Computed values

r2SCAN predicts that substitutional N on the O site plus added F near the a-SiO$_2$/a-InGaZnO$_4$ heterointerface (interface model 2) (6.4 Å from interface 1 on the amorphous InGaZnO$_4$ side) (remark: one site in one model; its depth differs with its charge; not checked against measurements) has an energy gain on capture of a free F atom (positive if bound) without change of the charge state -1 of 2.72 eV, an energy gain on capture of a free F atom (positive if bound), Fermi level at the centre of the a-InGaZnO$_4$ gap of 3.25 eV and a F binding energy with E$_F$ at the conduction band edge of a-InGaZnO$_4$ (free-atom reference, positive = bound) of 4.00 eV.